rVV10 predicts that C6H4INO (space group P2_1) has a V/N of 12.4 Å^3/atom.